With r²SCAN, we obtain for Ni impurity at the Σ7 (321)[1̄11] symmetric tilt grain boundary of face-centered cubic Cu (substituting for Cu 3.5 Å from the boundary plane, one solute atom per 0.96 nm²) (remark: this method missed its lab check) an E_seg relative to a substitutional site in bulk Cu (negative if bound) of 0.05 eV.
With r²SCAN, we obtain for Pd at the coincidence interface of Cu(001) with TiN(001) (substituting for Cu 3.0 Å from the interface plane, one solute atom per 0.83 nm², matched at 13:9 surface cells, rotated by 33.7°, TiN strained by 1.5% and 1.5%) (remark: not checked against measurements; an idealized interface, with no sites tried inside the TiN) an E_seg relative to a substitutional site in bulk Cu (negative if bound) of -0.12 eV.